First-principles data

| crystal | space group | method | remark | formation energy from the elements [eV atom⁻¹] |
|---|---|---|---|---|
| W2Zr2S5Se3 | P3m1, #156 | r²SCAN+rVV10 | doubtful: it includes the strain energy of another functional's geometry | -1.11 |